Crystal & Theory & Remark & Activation energy (E_a) relative to the adsorbed reactant state [eV] & TS energy vs. gas-phase reactant [eV] \\
\hline
dissociation of adsorbed AlH3(N(CH3)3) into adsorbed AlH3 and adsorbed N(CH3)3 on Al-terminated NiAl(100) & optB88-vdW//rev-vdW-DF2 & the same calculation in rev-vdW-DF2 missed its lab check & 1.02 & -1.73 \\